Cd6TeS2Se3 in Cm; PBE; computed band gap 0.00 eV
gamma-InSe in R3m, +2% uniaxial strain along [0001]; optB88-vdW; cell volume per atom 31.3 A^3/atom